Calculated properties

* ZrTa2C [Cmmm]: HSE06 hybrid DFT electronic density of states near the Fermi level (within about 0.2 eV) 0.462 states/eV per atom, mean carrier speed at the Fermi energy 4.488 10⁵ m/s